DFT results

Calculations on the Ta_Hf-C_O complex in monoclinic hafnium dioxide (charge -2, spin 1/2, on the O site with 4 Hf at a mean 2.20 Å, about C1 symmetry, nucleus: Hf with 7 O at 2.05 to 2.26 Å, 3.43 Å from the atom with the most spin) with r2SCAN on HSE06 geometries yield a spin density integrated over the atom's Voronoi cell of 0.014 electrons.